DFT results

r2SCAN+D3(BJ) run on monoclinic Sr₄Ca₂P₃At₃ [C2/m, #12] (remark: doubtful: it includes the strain energy of another functional's geometry) finished: energy of mixing ΔE_mix (reference states: Sr₂PAt and Ca₂PAt, both in space group R3̄m) = 6.337 meV per atom